When the gas-phase reaction YMe3 + H2O → YMe2(OH) + CH4 is calculated with ωB97M-V//PBE0-D3(BJ) (remark: not checked against measurements; the reactants first form a complex; the barrier from the reactants' complex may be much higher), the enthalpy of activation at 298 K (one step, relative to separated reactants) is -95.8 kJ/mol, the one-step Gibbs free energy barrier at 298 K and 1 bar relative to the separated reactants is -54 kJ/mol, the one-step Gibbs free energy barrier at 500 K and 1 bar relative to the separated reactants is -25 kJ/mol and the one-step Gibbs free energy barrier at 700 K and 1 bar relative to the separated reactants is 3 kJ/mol.

When the gas-phase reaction cyclo[C(CH2CH3)(SiCl3)CHCHCHCH] → cyclo[C(CHCH3)CHCHCHCH] + SiHCl3 is calculated with rev-vdW-DF2//PBE0-D3(BJ) (remark: the same calculation in ωB97M-V missed its lab check on main-group barriers), the ΔH‡(298 K), single step is 273.1 kJ/mol.